DFT results

According to r²SCAN+U+rVV10, FeBr3 [R-3] (at 600 K) has a lattice thermal conductivity of 1.2 W/(m K), an isotopically pure lattice thermal conductivity of 1.2 W/(m K), a lattice thermal conductivity in 100 nm grains of 1.0 W/(m K), a lattice thermal diffusivity of 0.77 mm²/s, an isochoric heat capacity of 1.49 MJ/(m³ K) and a heat capacity weighted anharmonic linewidth percent of frequency of 5.3.
At the r²SCAN+rVV10 level, Sr5SeS4 [C2/m] (at 300 K) shows a lattice thermal conductivity (a) of 7.4 W/(m K), a lattice thermal conductivity (b) of 8.8 W/(m K) and a lattice thermal conductivity (c) of 7.7 W/(m K).